Crystal & Symmetry & System & Theory & Remark & Result \\
\hline
Cd2Zn3SSe4 & R3m & -3% biaxial strain in the (11-20) plane & r2SCAN+rVV10 & - & volume 23 Å³/atom \\
Ga$_3$AlBa$_2$Se$_8$ & Pm & - & PET-OMat-S (machine-learned potential) & - & transverse speed of sound in a polycrystal 1.759 km/s; elastic Debye temperature 186.8 K \\
RhPtMnHf & F-43m & - & HSE06 hybrid DFT & without LO-TO splitting & highest zone-center phonon frequency 205 cm-1 \\
CsRbTl2Hg2S4 & P2 & - & HSE06 hybrid DFT & - & calculated smallest direct gap 2.238 eV \\